At the r²SCAN level, the (11-20) surface of KBiS2 (R-3m) (10.2 Å film) shows an EA of 3.02 eV. According to revPBE, a (001)-oriented alpha-Sn surface (8.3 Å film, hydrogen-capped) has an EA of 4.22 eV. According to HSE06@PBE, a two-dimensional (2D) nanosheet of Ga₂TeSe (R3m, No. 160) (1 layer) (remark: doubtful) has an EA of 3.50 eV. At the PBE level, the (110) surface of tetragonal SrC2 (I4/mmm) (11.6 Å film) shows an EA of 2.89 eV.